First-principles data

When monoclinic Al₂In₃PAs₄ in Cm is calculated with HSE03, the computed bandgap energy is 1.1 eV.
When monoclinic NbGaS₂Se₂ in Pm is calculated with optB88-vdW, the V/N is 24 Å^3/atom.
We ran GGA-PBE on the (11-20) surface plane of rhombohedral ordered InP₀.₅Sb₀.₅ in R3m (8.9 Å thin film) and found that its computed bandgap energy is 0.8 eV.
We ran MACE-MPA-0+D3(BJ) (machine-learned potential) on a neutral P-on-Al antisite (site 2 of 4) in GaAl4P5 in Cm (30-atom cell, from the pure elements) and found that its formation energy is 2.6 eV.
We ran GGA-PBEsol on monoclinic VZrS₄ in Pc and found that its average nearest-neighbor distance around Zr (CN = 7) is 2.592 Å.
When the (001) surface plane of monoclinic TiWO₄ in P2₁/c (7.5 Å thin film) is calculated with optB88-vdW (remark: doubtful: it includes the strain energy of another functional's geometry), the surface energy σ is 1.5 J/m^2.
We ran PBE0 on a Mg atom occupying a Li lattice site in rocksalt lithium chloride in Fm-3m (substitution level 1/27) and found that its computed largest spacing between adjacent energy levels near the Fermi level is 5.702 eV, its computed gap between the highest occupied and lowest unoccupied levels is 1.838 eV, its net spin magnetic moment per cell is 1 Bohr magnetons and its maximum atom-resolved spin moment is 0.204 Bohr magnetons. In experiments on undoped LiCl (NaCl structure, Fm-3m), the band gap is 9.4 eV.
When a neutral O vacancy (6-fold site) in tetragonal NbRuSr₂O₆ in I4/m (relative to the pure elements, supercell of 30 atoms) is calculated with MACE-MPA-0 (machine-learned potential), the formation energy is 4.6 eV.
When a sheet of rhombohedral MoSeTe in R3m (5 monolayers) is calculated with SevenNet-0+D3(BJ) (machine-learned potential), the cleavage energy Ecl is 0.6 J/m^2.
We ran HSE on tetragonal RuZrCa₂O₆ in I4/m and found that its total magnetic moment per atom is 0.2 μ_B/atom.
When F substituting for O (4-fold site) in hexagonal La2O3 in P-3m1 (1 in 18) is calculated with GGA-PBEsol, the lattice parameter a is 3.911 Å, the unit-cell parameter c is 6.050 Å, the doped-site bond distance d_avg, averaged over the 4 nearest neighbours is 2.474 Å and the atomic volume change ΔΩ/Ω0 is 0.433 %.
When orthorhombic ordered Ta₀.₅Nb₀.₅P in Pmm2 is calculated with PET-OMAD-S (machine-learned potential), the bulk elastic modulus is 189 GPa.
We ran GGA-PBEsol on the (101) surface plane of tetragonal diiron boride in I4/mcm (8.0 Å thin film) and found that its mean nearest-neighbor separation is 2.063 Å, its z_max − z_min of the slab's atomic positions is 6.794 Å and its smallest interatomic separation is 1.984 Å.
When the (11-20) surface plane of trigonal CuAg in P3m1 (6.9 Å thin film) is calculated with DFT-LDA (remark: doubtful: it includes the strain energy of another functional's geometry), the surface energy σ is 1.4 J/m^2.
We ran r²SCAN on SnSi3 in C2 and found that its near-Fermi-level density of states (DOS, window half-width ≈ 0.4 eV) is 0.144 states/eV per atom.
When a neutral Ge vacancy (site 3 of 5) in Ge5Si2C in P3m1 (32-atom cell) is calculated with GGA-PBEsol, the average outward displacement of the defect's nearest neighbors is 0.250 Å and the largest displacement of a host atom is 0.478 Å.
When a P atom occupying a Se lattice site (site 1 of 3) in trigonal HfSSe in P3m1 (substitution level 1/12) is calculated with PBE0, the computed largest spacing between adjacent energy levels near the Fermi level is 0.642 eV and the computed gap between the highest occupied and lowest unoccupied levels is 0.000 eV.
We ran r²SCAN on a B atom occupying a C lattice site (next to 3 Si and 1 Sn) in trigonal GeSi₂C₂Sn in P3m1 (substitution level 1/8) (remark: doubtful) and found that its ΔE_sub is -1.4 eV.
When the (11-20) surface plane of rhombohedral GeSnSSe in R3m (8.0 Å thin film) is calculated with GGA-PBE, the ionization energy is 4.7 eV.
We ran GGA-PBEsol on the (010) surface plane of monoclinic In₂Cu₃ScO₆ in C2/m (9.8 Å thin film) and found that its electron affinity is 3.8 eV.
We ran GGA-PBE on the (001) surface plane of orthorhombic iron diantimonide in Pnnm (7.8 Å thin film) (remark: doubtful) and found that its near-Fermi-level density of states (DOS, window half-width ≈ 0.2 eV) is 1.065 states/eV per atom.
When the (010) surface of Pt3Ge in C2/m (7.8 Å film) is calculated with GGA-PBEsol, the work function φ is 5.3 eV.
We ran r²SCAN on an O atom occupying a N lattice site (site 3 of 4) in tetragonal NbZr₃N₄ in I4/mmm (6.25% O-doped) and found that its lattice parameter a is 4.539 Å, its unit-cell parameter c is 18.27 Å, its doped-site bond distance d_avg, averaged over the 6 nearest neighbours is 2.383 Å and its atomic volume change ΔΩ/Ω0 is 0.237 %.
When LiAlSi in P4/nmm is calculated with RPBE+D3, the near-Fermi-level density of states (DOS, window half-width ≈ 0.2 eV) is 0.163 states/eV per atom.